Compound  Symmetry  Case  Functional  Result
V3Al  Pm-3n  -  SOGGA  density of states within about 0.4 eV of the Fermi level 1.513 states/eV per atom
MoGeSi  P4/nmm  neutral Ge antisite on the Si site, calculated in a cell of 24 atoms  DFT-HSE06  density of states within about 0.4 eV of the Fermi level 0.091 states/eV per atom
Y5Sn3  P63/mcm  La substituting for Y (15-fold site), 1 in 20  DFT-r2SCAN  density of states within about 0.4 eV of the Fermi level 0.605 states/eV per atom
WTiCN  P3  Nb on the Ti site (site 3 of 3), 1 in every 9 substituted  DFT-HSE06  density of states within about 0.4 eV of the Fermi level 0.253 states/eV per atom
CrCoNi2  P4/mmm  -  DFT-r2SCAN  density of states within about 0.4 eV of the Fermi level 1.108 states/eV per atom; spin polarisation near the Fermi level 33.73 %; largest spin moment on one atom 2.213 μB
TiPd2  I4/mmm  Cd substituting for Ti, 11.1% Cd  DFT-HSE06  density of states within about 0.4 eV of the Fermi level 0.453 states/eV per atom
Pd<sub>2</sub>O<sub>3</sub>  Cmmm  neutral C interstitial defect, calculated in a cell of 30 atoms  SG4  density of states within about 0.4 eV of the Fermi level 0.430 states/eV per atom
In<sub>4</sub>IrBa  Pmma  -  r2SCAN+SOC  density of states within about 0.4 eV of the Fermi level 0.331 states/eV per atom
Al<sub>2</sub>Y<sub>3</sub>  P4/mbm  neutral Y vacancy (6-fold site), calculated in a cell of 30 atoms  BEEF-vdW  density of states within about 0.4 eV of the Fermi level 1.258 states/eV per atom
PdSr<sub>2</sub>Ba  Cmcm  Na on the Sr site, 1 in every 12 substituted  DFT (LDA)  density of states within about 0.4 eV of the Fermi level 0.601 states/eV per atom
Si<sub>11</sub>C<sub>3</sub>  Cm  Sn on the Si site (site 7 of 11), 1 in every 33 substituted  GFN1-xTB (tight binding)  density of states within about 0.4 eV of the Fermi level 0.121 states/eV per atom
LaO<sub>2</sub>  P-1  Cl on the O site (site 3 of 3), 1 in every 18 substituted  DFT-r2SCAN  density of states within about 0.4 eV of the Fermi level 0.589 states/eV per atom
Ru<sub>7</sub>Mo<sub>3</sub>Nb<sub>4</sub>  P2/m  -  DFT-r2SCAN  density of states within about 0.4 eV of the Fermi level 0.634 states/eV per atom
C15 Cr<sub>2</sub>Nb  Fd-3m  -  v2-sregTM  density of states within about 0.4 eV of the Fermi level 1.099 states/eV per atom
V<sub>5</sub>B<sub>2</sub>C  I4/mcm  -  DFT (LDA)  density of states within about 0.4 eV of the Fermi level 0.518 states/eV per atom
ZrPtSi  P63mc  Cu substituting for Pt, 1 in 12  DFT-HSE06  density of states within about 0.4 eV of the Fermi level 0.226 states/eV per atom